Simulation summary

HCO* → CH* + O* on θ-CuAl₂(101) (Al/Cu-terminated)
functional: harmonic transition-state theory on RPBE//rev-vdW-DF2
log10 of the backward rate constant in site⁻¹ s⁻¹ at 300 °C and unit coverages: -0.9

HfN (hafnium nitride) (Fm3̄m), Inᵢ diffusion
functional: DFT (r2SCAN)
remark: not checked against measurements
activation energy for migration in three dimensions: 3.29 eV
dissolution energy of In at the rate-limiting saddle point (reference: bulk indium): 16.32 eV
true interstitial energy above the ground-state configuration on a host lattice site: 2.81 eV
interstitial migration energy Em along a path that never takes a substitutional site: 0.48 eV